Calculated properties

| crystal | symmetry | system | method | remark | result |
|---|---|---|---|---|---|
| anatase TiO2 | - | beryllium-on-titanium substitution | r2SCAN | this charge state isn't settled | nearest-neighbour distance d_NN of Be (neighbour: O), charge +4 1.53 Å; distance of the Be atom from the lattice site, charge +4 0.80 Å; nearest-neighbour distance d_NN of Be (neighbour: O), charge +1 1.59 Å; distance of the Be atom from the lattice site, charge +1 0.70 Å |
| cubic Y2O3 | Ia-3 | Be on Y's site, on the 8a site with 6 O neighbours at a mean 2.28 Å | HSE06 | this charge state isn't settled | nearest-neighbour distance d_NN of Be (neighbour: O), charge +3 1.63 Å; distance of the Be atom from the lattice site, charge +3 0.93 Å; nearest-neighbour distance d_NN of Be (neighbour: O), charge +2 1.64 Å; distance of the Be atom from the lattice site, charge +2 0.90 Å; nearest-neighbour distance d_NN of Be (neighbour: O), charge +1 1.71 Å; distance of the Be atom from the lattice site, charge +1 0.73 Å |
| monoclinic ZrO2 | P21/c | Be on Zr's site | DD-RSH-CAM | this charge state isn't settled | nearest-neighbour distance d_NN of Be (neighbour: O), charge +2 1.64 Å; distance of the Be atom from the lattice site, charge +2 0.87 Å; nearest-neighbour distance d_NN of Be (neighbour: O), charge +1 1.59 Å; distance of the Be atom from the lattice site, charge +1 1.00 Å; nearest-neighbour distance d_NN of Be (neighbour: O), charge -2 1.53 Å; distance of the Be atom from the lattice site, charge -2 1.09 Å |
| ZnInGaO4 | R3m, no. 160 | beryllium-on-gallium substitution | HSE06 | - | nearest-neighbour distance d_NN of Be (neighbour: O), charge +1 1.62 Å; distance of the Be atom from the lattice site, charge +1 0.39 Å; nearest-neighbour distance d_NN of Be (neighbour: O), charge 0 1.61 Å; distance of the Be atom from the lattice site, charge 0 0.41 Å; nearest-neighbour distance d_NN of Be (neighbour: O), charge -1 1.62 Å; distance of the Be atom from the lattice site, charge -1 0.38 Å |
| HfO2 | P42/nmc, no. 137 | beryllium-on-hafnium substitution | DD-RSH-CAM | this charge state isn't settled | nearest-neighbour distance d_NN of Be (neighbour: O), charge +2 1.69 Å; distance of the Be atom from the lattice site, charge +2 0.90 Å; nearest-neighbour distance d_NN of Be (neighbour: O), charge +1 1.66 Å; distance of the Be atom from the lattice site, charge +1 0.68 Å; nearest-neighbour distance d_NN of Be (neighbour: O), charge -2 1.63 Å; distance of the Be atom from the lattice site, charge -2 0.97 Å |